A full inhibitor layer of butanoic acid (bound by nPrCOOH → C4H7O* + O* + ½ H2) on bare W(110) (1.48 nm² cell, 4.0 molecules per nm²) was studied in optB88-vdW//r²SCAN+rVV10 (remark: r2SCAN+rVV10 missed its lab check on layers' densities and losses; the first product reacted further), where its mean reaction energy per molecule equals -3.49 eV and its ΔE$_r$ of re-attaching the weakest-held molecule equals -2.65 eV.

A full inhibitor layer of hexamethyldisilazane (bound by SiMe3(NHSiMe3) → Si2C6H18N* + ½ H2) on Cu (111), bare (1.48 nm² cell, 2.7 molecules per nm²) was studied in rev-vdW-DF2//r²SCAN+rVV10 (remark: r2SCAN+rVV10 missed its lab check on layers' densities and losses; the full layer is unfavourable at 200 °C and 100 Pa; this layer may not form), where its mean reaction energy per molecule equals 0.13 eV and its ΔE$_r$ of re-attaching the weakest-held molecule equals -0.08 eV.

A full inhibitor layer of (dimethylamino)trimethylsilane (bound by SiMe3(NMe2) + H* → SiC3H9* + C2H7N) on hexagonal La$_2$O$_3$(0001) surface with a hydroxyl density of 10.0 OH/nm² (1.20 nm² cell, 2.5 molecules per nm²) was studied in rev-vdW-DF2//r²SCAN+rVV10 (remark: r2SCAN+rVV10 missed its lab check on layers' densities and losses; the slab has a lower form; this layer may not form), where its mean reaction energy per molecule equals -1.03 eV and its ΔE$_r$ of re-attaching the weakest-held molecule equals -1.07 eV.

A full inhibitor layer of (dimethylamino)dimethyl(3,3,3-trifluoropropyl)silane (bound by SiMe2(C2H4CF3)(NMe2) + H* → SiC5H10F3* + C2H7N) on amorphous SiO$_2$ with 4.1×10¹⁴ OH/cm² (1.45 nm² cell, 2.1 molecules per nm²) was studied in r²SCAN+rVV10 (remark: this method missed its lab check on layers' densities and losses; one patch of a glass that a learned potential made; the slab has a lower form), where its mean reaction energy per molecule equals -1.15 eV and its ΔE$_r$ of re-attaching the weakest-held molecule equals -1.19 eV.

Within rev-vdW-DF2//r²SCAN+rVV10, a full inhibitor layer of 1,3-dimethylimidazol-2-ylidene (bound by IMe → C5H7N2* + ½ H2) on Ru (0001), bare (1.57 nm² cell, 3.8 molecules per nm²) (remark: r2SCAN+rVV10 missed its lab check on layers' densities and losses) is found to have a mean reaction energy per molecule of -1.87 eV and a ΔE$_r$ of re-attaching the weakest-held molecule of -0.71 eV.

A full inhibitor layer of hexanethiol (bound by HexSH → C6H13* + S* + ½ H2) on bare Mo(110) (1.54 nm² cell, 2.6 molecules per nm²) was studied in RPBE//r²SCAN+rVV10 (remark: r2SCAN+rVV10 missed its lab check on layers' densities and losses; the first product reacted further; this form may be reached only by further steps), where its mean reaction energy per molecule equals -2.43 eV and its ΔE$_r$ of re-attaching the weakest-held molecule equals -2.24 eV.

A full inhibitor layer of butyltrihydroxysilane (bound by Si(nBu)(OH)3 + OH* → SiC4H11O3* + H2O) on amorphous HfO2 with 6.7 OH per nm² (1.19 nm² cell, 4.2 molecules per nm²) was studied in optB88-vdW//r²SCAN+rVV10 (remark: r2SCAN+rVV10 missed its lab check on layers' densities and losses; one patch of a glass that a learned potential made; sensitive to the site; some protons have moved), where its mean reaction energy per molecule equals -1.12 eV and its ΔE$_r$ of re-attaching the weakest-held molecule equals -0.69 eV.

Within rev-vdW-DF2//r²SCAN+rVV10, a full inhibitor layer of acetic acid (bound by AcOH + OH* → C2H3O2* + H2O) on amorphous Ta2O5 with 4.7 OH per nm² (1.27 nm² cell, 3.9 molecules per nm²) (remark: r2SCAN+rVV10 missed its lab check on layers' densities and losses; one patch of a glass that a learned potential made; the slab has a lower form) is found to have a mean reaction energy per molecule of -0.24 eV and a ΔE$_r$ of re-attaching the weakest-held molecule of -0.02 eV.